Within DFT (LDA), Ge₅Si₂C in Cmm2 (under 16 GPa) is found to have a lowest zone-center optical phonon frequency (negative if imaginary) of 65.76 cm-1.